First-principles data

CoPd₂ (Immm), +2.25% equibiaxial strain in (001), other strain components zero by MEAM (force field) => energy relative to the unstrained cell 23.68 meV/atom, mean in-plane stress, positive in tension 11.74 GPa
BaCaTi2O6 (Pmm2), -1.2% biaxial strain in the (100) plane by rigid-ion Morse (force field) (remark: doubtful) => energy relative to the unstrained cell 2.856 meV/atom, mean in-plane stress, positive in tension -3.200 GPa
moganite (SiO₂), +3% uniaxial deformation along [100], cell otherwise fixed by SevenNet-0 (machine-learned potential) => energy relative to the unstrained cell 2.548 meV/atom, uniaxial stress, positive in tension 2.626 GPa
Pt2NiAgCo8 (P2/m), -1% uniaxial strain along [010] by EAM (force field) => energy relative to the unstrained cell 0.259 meV/atom, uniaxial stress, positive in tension -0.650 GPa
CuMnO₂ (P1̄), +2% equibiaxial strain in (001), other strain components zero by SevenNet-0 (machine-learned potential) => energy relative to the unstrained cell 5.173 meV/atom, mean in-plane stress, positive in tension 3.217 GPa
Hf2Ge (I4/mcm), -1.5% uniaxial strain along [110] by HSE06 => energy relative to the unstrained cell 2.993 meV/atom, uniaxial stress, positive in tension -3.147 GPa
PdNi7Si8 (Cm), -1% biaxial strain in the (010) plane by GFN1-xTB (tight binding) (remark: doubtful: it relaxed to a cell whose proportions differ from the given one's by over 8%) => energy relative to the unstrained cell 0.721 meV/atom, mean in-plane stress, positive in tension -0.775 GPa
triclinic CaGe₂O₅, +3% isotropic strain within the (010) plane by PET-MAD-S 1.6 (machine-learned potential) => energy relative to the unstrained cell 17.68 meV/atom, mean in-plane stress, positive in tension 7.977 GPa